Calculated properties

compound; space group; case; functional; remark; result
the gas-phase dissociative electron attachment e⁻ + InCl(NH3) → In(NH3) + Cl⁻; -; -; PBE0-D3(BJ)//ωB97X-D3(BJ); not checked against measurements; thermodynamic threshold energy at 0 K 0.99 eV
reduced-density amorphous InGaZnO4 (ρ = 4.75 g cm⁻³); -; O atom (bonded to 1 In, 1 Ga and 1 Zn at 1.88 to 2.07 Å), defect-free, quenched sample 8; LAK on r²SCAN geometries; "such values missed their lab check; a learned potential made the glass"; C_Q(¹⁷O) 4.99 MHz
polar orthorhombic ZrO2 whose cation sites are 3.12% Al and 3.12% Y, with 1.56% of the O sites vacant to compensate; -; stress-free, one quasi-random Zr30AlYO63 cell; HSE06; -; "mean static k value at fixed strain 25.2; static dielectric constant along the long a axis at fixed strain 20.3; strain-clamped static dielectric constant ε_bb 26.8; κ along the polar axis c (static, fixed strain) 28.6"
methylated a-SiO2 slab modeling SiOCH, bearing 2.8 Si-CH3 groups and 1.4 OH groups per nm²; -; "bis(ethylcyclopentadienyl)ruthenium adsorbed on a full inhibitor layer of tris(dimethylamino)(methyl)silane (bound by SiMe(NMe2)3 + H* → SiC5H15N2* + C2H7N; 0.7 per nm²), 1.45 nm² cell"; transition-state theory on ωB97M-V//r²SCAN+rVV10; "not checked against measurements; one patch of a glass that a learned potential made; the slab may have a lower form; with estimated vibrations"; "Arrhenius E_des for intact molecular desorption at 250 °C 0.70 eV; log10 of the molecular desorption rate constant in s⁻¹ at 150 °C 9.9; log10 of the molecular desorption rate constant in s⁻¹ at 250 °C 11.5; log10 of the molecular desorption rate constant in s⁻¹ at 350 °C 12.6"
4-layer stack of InSe in AbbA BccB CaaC BccB stacking; -; sites lettered from the bottom, anions in capitals; r²SCAN+rVV10; not checked against measurements; "projected weight of the lowest-energy conduction band state on layer 1 from the bottom 18 %; projected weight of the lowest-energy conduction band state on layer 2 from the bottom 30 %; projected weight of the lowest-energy conduction band state on layer 3 from the bottom 32 %; projected weight of the lowest-energy conduction band state on layer 4 from the bottom 20 %"
m-HfO2 (-111) slab in vacuum (P21/c, 10 cation layers); -; bare; r²SCAN+rVV10; not checked against measurements; "average net cation charge from Bader analysis in cation layer 1 from the surface, mean of both surfaces 2.62 e; average net cation charge from Bader analysis in cation layer 2 from the surface, mean of both surfaces 2.66 e; average net cation charge from Bader analysis in cation layer 3 from the surface, mean of both surfaces 2.65 e; average net cation charge from Bader analysis in cation layer 4 from the surface, mean of both surfaces 2.66 e; average net cation charge from Bader analysis in cation layer 5 from the surface, mean of both surfaces 2.66 e"
decomposition of chemisorbed or physisorbed Si3H8 to surface-bound SiH3SiHSiH3 and H on Co/Si-terminated CoSi(100); -; -; r²SCAN+rVV10//rev-vdW-DF2; "the same calculation in rev-vdW-DF2 missed its lab check; it probably has a faster way to split; no saddle was found on the path; the slab's lower magnetic state isn't used"; highest energy on the proposed pathway, relative to the vapor-phase reactant -3.70 eV
Ag; Fm-3m; freestanding 0.77-nm-diameter nanowire oriented along the [111] direction, 19 atoms per repeat, 300 K, current along the wire; r2SCAN; not checked against measurements; "ballistic conductance for a Fermi level shift of -0.2 eV 5.82 G₀; ballistic conductance for a Fermi level shift of -0.1 eV 5.96 G₀; ballistic conductance for a Fermi level shift of +0.1 eV 4.53 G₀; ballistic conductance for a Fermi level shift of +0.2 eV 4.00 G₀"
W; Im-3m; Bi on W's site; LAK + defect scattering theory; spin-orbit coupling would change it; residual resistivity increase per at.% of defects, dilute limit 12.2 μΩ cm per at.%
Si; Fd-3m; under a constant hydrostatic tension of 2 GPa, in tension along [100], other stresses relaxed, stress and strain counted from the hydrostatic state; r2SCAN; -; "volumetric strain at a tensile strain of 30% 20.1 %; volumetric strain at a tensile strain of 32.5% 19.4 %"
OH-covered anatase TiO2(001) with 4.7 nm⁻² on-top OH, after one-for-one Cl-for-OH exchange of 3.1 OH nm⁻²; -; 1.28 nm² cell; HSE06//r²SCAN+rVV10; -; "highest occupied energy level in the top half of the slab with respect to vacuum -8.73 eV; lowest empty level of the top half of the slab, measured from vacuum -5.45 eV"
clean TiN(100) with adsorbed O3; -; coverage 0.86 per nm², intact; r²SCAN+rVV10; "this method missed its lab check; at best metastable, as a reacted form is lower in r2SCAN+rVV10"; E_ad (negative values indicate attraction to the surface) -4.98 eV
Cl on Se's site beside Cl on Se's site in the same plane in free-standing monolayer 2H-WSe2; -; -; HSE06; not checked against measurements; binding energy E_b (positive means attraction) for neutral pair from neutral constituents 0.34 eV
gas-phase dissociative electron attachment e⁻ + EtNH2 → NH2CH2CH2 + H⁻; -; parent molecule: ethylamine; CCSD(T)//ωB97X-D3(BJ); not checked against measurements; thermodynamic threshold energy at 0 K 3.58 eV
InP; -; W at the In position, charge +1, 2 unpaired electrons, no free-carrier scattering, 1e20 defects/cm³; r²SCAN + T-matrix and Boltzmann transport; "this method missed its lab check on dopants that give free carriers; the defect's scattering is probably a little low; leaves out scattering by the defect's spin or reorientation"; "phonon thermal conductivity degradation (T = 300 K) 46 %; additional thermal resistivity at 300 K 13 m K/kW"
Mo6 cluster on Ir(111); -; lowest flat-lying form; r²SCAN+rVV10; -; "min. d(Mo–Mo), intracluster 2.57 Å; min. distance to a surface iridium atom 2.49 Å; Bader charge transfer from the cluster to the support (positive when the cluster loses electrons) 2.78 e; Σm_Hirshfeld over the cluster atoms (spin only) 0.0 μ_B; E_adh (vs. isolated cluster at its as-adsorbed geometry, positive if bound) 21.64 eV"
rutile GeO2; P42/mnm; Mg interstitial, with the pure elements as reservoirs; r²SCAN with HSE06 band edges; "a lower state may be missing; not checked against measurements"; "formation energy with the Fermi level at midgap -1.56 eV; preferred defect charge q with the electron chemical potential at mid-gap 2 e"
amorphous Al2O3 with 7.2 OH per nm²; -; "surface Al atom (bonded to 4 O, and to O of the adsorbate; 1.7 Å below the adsorbate-free surface's top heavy atom) beside reacted HCOOH (split into CHO2 (on Al) and H (on O)), coverage 0.90 per nm²"; r²SCAN on r²SCAN+rVV10 geometries; "one small patch, and a learned potential made the glass; the surface is metastable, as it has a lower form; other products may be lower"; "ground-state QTAIM charge of Al 2.52 e; QTAIM charge of Al in the presence of the core hole, including the hole's charge 2.98 e"
Ti; P63/mmc; randomly placed P atoms on Ti sites, 6.2 per 100 lattice sites; PBEsol; "many defects may have changed form on relaxing; a cell changed shape, which a film might not allow"; "typical P–P NN distance 3.93 Å; typical nearest-neighbor distance from P to Ti 2.56 Å; typical Ti–Ti NN distance 2.71 Å"
CH3C(CH2)O adsorbed on the Ru(0001) surface; -; -; rev-vdW-DF2; -; "minimum adsorbate–surface C–Ru distance 2.22 Å; minimum adsorbate–surface O–Ru distance 2.16 Å; longest C-H bond length in the adsorbate 1.14 Å; length of the longest C-C bond within the adsorbed species 1.50 Å; internal C-O bond length of the adsorbate 1.36 Å"
HfCo3B2; P6/mmm; r2SCAN structure; PBEsol + Boltzmann transport with a constant mean free path; "not checked against measurements; the lattice has imaginary phonons at 295 K in one or more functionals"; "transverse orbital magnetoresistance Δρ/ρ at Bλ = 100 T nm (averaged over three axes) 2.1 %; transverse orbital magnetoresistance Δρ/ρ at Bλ = 1000 T nm (averaged over three axes) 41 %; ordinary (orbital) longitudinal magnetoresistance averaged over three axes at a field–mean-free-path product of 100 T nm 1.1 %; ordinary (orbital) longitudinal magnetoresistance averaged over three axes at a field–mean-free-path product of 1000 T nm 17 %"
amorphous In-Zn mixed oxide with a molar In-to-Zn ratio of 2:1; -; "Zn atom (neighbours O at 1.94, 1.95 and 1.97 Å; H at 1.78 Å; nearest metal Zn at 2.97 Å; 1.78 Å from the defect) at an O vacancy holding two H (charge 0; as two H on metals; the missing O was bonded to 2 In and 2 Zn; nearest metals In at 2.1 Å, Zn at 2.2 Å, Zn at 2.3 Å, In at 2.3 Å and Zn at 3.3 Å)"; LAK on r²SCAN geometries; "such values missed their lab check; a learned potential made the glass"; "⁶⁷Zn NMR quadrupolar coupling parameter C_Q 29.5 MHz; EFG asymmetry parameter η 0.55"
bare Pt(111); -; inhibitor layer of trimethoxy(propyl)silane (bound by Si(nPr)(OMe)3 → SiC6H15O3* + ½ H2), 1.67 nm² cell, 0.6 molecules per nm²; r²SCAN+rVV10; -; "mean d_C-Pt at the adsorbate-surface interface 2.09 Å; mean d_O-Pt at the adsorbate-surface interface 2.34 Å; mean Q_Bader of a molecule's largest adsorbed fragment 0.09 e; Δμ per cell vs. the uninhibited surface (positive for positive end outward) 1.16 e Å"
(0001) facet of hexagonal wurtzite ZnO hydroxylated to 5.6 bridging OH sites per nm²; -; band of the Si-O stretch of O bonded to Si and two Zn (one mode per cell) at the reacting site after the step O-H* + SiMe3(NMe2) → O-SiMe3* + HNMe2, 1.1 nm² cell; rev-vdW-DF2; "not checked against measurements; the slab has an unscreened polarization field; the product may have lower forms"; IR band intensity per simulation cell (electric field along the surface normal) 160 km/mol